Compound & Space group & Case & measured & Functional & Remark & Result \\
\hline
tetragonal SnGeO$_{4}$ & I$\bar{4}$m2, tetragonal & - & - & DFT (PBEsol) & - & formation enthalpy -1.6 eV/atom \\
cubic FePt$_{2}$Ge & Fm$\bar{3}$m, cubic & - & - & PBEsol+DMFT & - & calculated bandgap energy 0.0 eV \\
orthorhombic Nb$_{15}$Co & Cmmm, orthorhombic & +1.6% [010] uniaxial strain & - & hybrid DFT (HSE06) & - & N(E) within ~0.4 eV of E$_{F}$ 0.954 states/eV per atom \\
tetragonal V$_{2}$Ta$_{5}$ & I4/mmm, tetragonal & in the Zr$_{2}$Ta$_{5}$ lattice & - & DFT (PBEsol) & - & N(E) within ~0.2 eV of E$_{F}$ 1.681 states/eV per atom \\
triclinic NaLi$_{3}$O$_{4}$ & P1, triclinic & ordered Cm structure & - & HSE06+BSE & doubtful: the cells may differ in a second way, such as a distortion that only some of them made, so their differences needn't come from the stated change & electron–hole binding energy of the lowest direct excitonic state 2.888 eV \\
Ba2PtCuSb2 & P-6m2 & - & - & TASK & - & N(E) within ~0.2 eV of E$_{F}$ 0.373 states/eV per atom \\
trigonal AgGaS$_{2}$ & P3m1, trigonal & - & AgGaS2 (I-42d): band gap = 2.73 eV & r2SCAN+rVV10 & - & calculated lowest direct bandgap 1.503 eV \\
monoclinic Cu$_{5}$Co$_{2}$Ni$_{5}$ & C2/m, monoclinic & - & - & DFT (PBEsol) & - & formation enthalpy 0.1 eV/atom \\
ScPS4 & P-1 & -2.25% biaxial strain in the (001) plane & - & r2SCAN+D3(BJ) & - & cell length a 6.048 Å; b lattice parameter 6.288 Å; lattice parameter c 6.751 Å; volumetric mass density 2.674 g/cm^3; nearest-neighbor distance averaged over all atoms 2.112 Å; shortest P–X distance (X in the first shell) 1.989 Å \\
monoclinic Pd$_{3}$Au$_{2}$Ga$_{2}$ & C2/m, monoclinic & - & - & HSE12s & - & N(E) within ~0.2 eV of E$_{F}$ 0.271 states/eV per atom \\
trigonal Mg$_{2}$Zn$_{2}$SeTe$_{3}$ & P3m1, trigonal & - & - & SevenNet-0+D3(BJ) (machine-learned potential) & - & formation enthalpy -0.7 eV/atom \\
orthorhombic Fe$_{4}$PtNi & Cmmm, orthorhombic & biaxial ε$_{∥}$ = -1.6%, (001) plane & - & DFT (r2SCAN) & - & N(E) within ~0.2 eV of E$_{F}$ 0.756 states/eV per atom; spin polarisation of the electronic states near the Fermi level -64.28 %; largest local spin magnetic moment μ$_{spin}$ 2.920 Bohr magnetons \\